Simulation summary

Task: estimate the hybrid DFT (HSE06) result for K2C4N4IBr [C2/m, #12] (remark: doubtful: it includes the strain energy of another functional's geometry).
Answer: KC2N2I–KC2N2Br mixing energy (C2/m endmembers as reference) 0.387 meV atom⁻¹